Computed values

Task: estimate the DFT-PBEsol result for LiF in P63/mmc (partner: Li(001), face: (1 0 0)).
Answer: interfacial work of adhesion W<sub>a</sub> to (001)-oriented lithium, computed with the PBEsol functional 0.33 J/m^2